tetragonal Hf0.5Zr0.5O2 (P42/nmc) whose cation sites are 3.12% Gd and 3.12% Sc and whose O sites are 1.56% vacant for charge compensation, zero pressure, one Hf15Zr15GdScO63 SQS | hybrid DFT (HSE06) (remark: not checked against measurements; the tetragonal cell is distorted, and is tetragonal only on average; 4f levels left out) | computed bandgap (counting any defect levels): 5.7 eV
LaInO3 with the ilmenite structure, R-3 symmetry, under stress-free conditions | HSE06 on r2SCAN+rVV10 geometries (remark: not checked against measurements; the ilmenite-type cell's phonons weren't tested) | computed bandgap: 4.6 eV